Computed values

r2SCANh gives monoclinic CuGaTeS [No. 9] a calculated band gap of 1.60 eV.

HSE06 predicts that monoclinic Zr8Mo15O60(SO4) [No. 8] has a calculated band gap of 4.44 eV.

HSE06 predicts that monoclinic Mg2CdTe3 [No. 9] has a calculated band gap of 2.70 eV.

HSE06 predicts that trigonal LaZn2PN4 [No. 152] has a calculated band gap of 3.54 eV.

HSE06+D3 gives cubic MgCd3Se4 [No. 215] a calculated band gap of 2.12 eV.

r2SCAN+U predicts that monoclinic Ca7CuV8O16 [No. 12] has a calculated band gap of 0.00 eV.

r2SCAN predicts that monoclinic Cu3AsSeS3 [No. 8] has a calculated band gap of 0.00 eV.

HSE06 predicts that Sc2SnS [R-3m] has a calculated band gap of 0.00 eV.